## HSi (P$\bar{3}$m1)
DFT (PBE) results
D$_{calc}$: 1.21 g/cm3
energy relative to the most stable decomposition products: 31 meV/atom
atomization energy per atom: 3.38 eV per atom